HSE06 on r2SCAN+rVV10 geometries run on unsupported 8-cation-layer (101) slab cleaved from ferroelectric o-Hf₀.₅Zr₀.₅O₂ (Pca21), bare slab strained biaxially to -3%, with c as the polar axis and Hf planes alternating with Zr planes (remark: this method missed its lab check; it may have no barrier to the lower form; only metastable; the k-mesh can miss a band edge) finished: bulk-based ionization potential (IP) of the positive polar face = 6.16 eV, ionization energy (IE) from the bulk VBM at the face with negative polarization charge = 8.83 eV
HSE06 on r2SCAN+rVV10 geometries run on unsupported 8-cation-layer (011) slab cleaved from ferroelectric o-HfO₂ (Pca21), c as the polar axis, unpassivated (remark: this method missed its lab check; it may have no barrier to the lower form; only metastable; the k-mesh can miss a band edge) finished: bulk-based ionization potential (IP) of the positive polar face = 5.96 eV, ionization energy (IE) from the bulk VBM at the face with negative polarization charge = 8.14 eV
HSE06 on r2SCAN+rVV10 geometries run on a free-standing (011) film of 8 cation layers cut from non-polar orthorhombic (Pbcn) ZrO2, indexed on a 5.0 × 5.6 × 5.2 Å cell, bare (remark: this method missed its lab check; the Pbcn crystal isn't quite a minimum; it may have no barrier to the lower form; only metastable; the k-mesh can miss a band edge) finished: average bulk-referenced IP of the two surfaces = 7.04 eV
one-shot HSE06 on r2SCAN+rVV10 orbitals and geometries run on unsupported (101̄1)-oriented slab of 6 cation layers from the P-3m1 hexagonal polymorph of La₂O₃, indexed with a = 3.9 Å, b = 3.9 Å, c = 6.1 Å, (2×1) slab, each surface with 5 adsorbed H₂O per 55 Å² (remark: this method missed its lab check; sensitive to the arrangement of H; the k-mesh can miss a band edge) finished: average bulk-referenced IP of the two surfaces = 6.47 eV
r2SCAN+rVV10 run on freestanding (010)-oriented brookite (Pbca) TiO₂ film 6 cation layers thick, indexed with a = 9.2 Å, b = 5.4 Å, c = 5.1 Å, coverage of 5 H₂O per 47 Å² on each surface (remark: not checked against measurements; some molecules are loosely bound and turn easily; sensitive to the arrangement of H; the k-mesh can miss a band edge) finished: VBM depth below the mean vacuum level of the two faces = 7.16 eV, electron affinity averaged over both surfaces = 4.25 eV, computed electronic band gap (counting any surface states) = 2.91 eV
one-shot HSE06 on r2SCAN+rVV10 orbitals and geometries run on a free-standing (110) film of 4 cation layers cut from rutile (P42/mnm) GeO2, 2×1 cell, with 2 NH3 taken up on each face per 36 Å² cell (remark: this method missed its lab check; sensitive to the arrangement of H; the k-mesh can miss a band edge) finished: average bulk-referenced IP of the two surfaces = 6.77 eV
r2SCAN+rVV10 run on a free-standing (101) film of 6 cation layers cut from tetragonal (P42/nmc) ZrO2, indexed on a 3.6 × 3.6 × 5.2 Å cell, bare, doped with 1 Al for Zr and 1 F for O per 45 Å² cell, dopants in the outermost cation layer (remark: not checked against measurements; the k-mesh can miss a band edge) finished: dopant-side surface ionization potential = 7.25 eV, ionisation potential of the surface furthest from the dopants = 7.14 eV, electron affinity of the surface near the dopants = 3.00 eV, χ (surface far from the dopants) = 2.89 eV, computed electronic band gap (counting any surface states) = 4.25 eV
r2SCAN+rVV10 run on 4-cation-layer free-standing (110) slab of α-PbO₂-structured SnO₂ (Pbcn), indexed with a = 4.7 Å, b = 5.7 Å, c = 5.2 Å, coverage of 2 HF per 39 Å² on each surface (remark: not checked against measurements; sensitive to the arrangement of H; the k-mesh can miss a band edge) finished: VBM depth below the mean vacuum level of the two faces = 8.97 eV, electron affinity averaged over both surfaces = 6.42 eV, computed electronic band gap (counting any surface states) = 2.55 eV
r2SCAN+rVV10 run on unsupported (1̄11) nanosheet comprising 6 cationic layers of m-Hf₀.₅Zr₀.₅O₂ (P21/c), alternate hafnium and zirconium planes, bare faces, 2 lutetium in place of hafnium and 1 oxygen vacancy per 44 Å² cell, dopants in the second cation layer (remark: not checked against measurements; includes a move of the O vacancy to the surface; the k-mesh can miss a band edge; 4f levels left out) finished: dopant-side surface ionization potential = 6.06 eV, ionisation potential of the surface furthest from the dopants = 6.82 eV, electron affinity of the surface near the dopants = 2.16 eV, χ (surface far from the dopants) = 2.92 eV, computed electronic band gap (counting any surface states) = 3.91 eV
r2SCAN+rVV10 run on unsupported (111) nanosheet comprising 6 cationic layers of m-ZrO₂ (P21/c), bare, 1 La_Zr + 1 H_i per 49 Å² cell, dopants in the second cation layer (remark: not checked against measurements; the k-mesh can miss a band edge) finished: dopant-side surface ionization potential = 6.66 eV, ionisation potential of the surface furthest from the dopants = 6.63 eV, electron affinity of the surface near the dopants = 2.91 eV, χ (surface far from the dopants) = 2.88 eV, computed electronic band gap (counting any surface states) = 3.75 eV
r2SCAN+rVV10 run on freestanding (100)-oriented film of θ-phase Al₂O₃ (C2/m, 6 cation layers thick), 1 units of 2 N in place of 3 O on every face per 33 Å² cell, 2×1, Miller indices referred to a 11.8 × 2.9 × 5.6 Å cell (remark: not checked against measurements; the k-mesh can miss a band edge) finished: VBM depth below the mean vacuum level of the two faces = 6.34 eV, electron affinity averaged over both surfaces = 3.55 eV, computed electronic band gap (counting any surface states) = 2.79 eV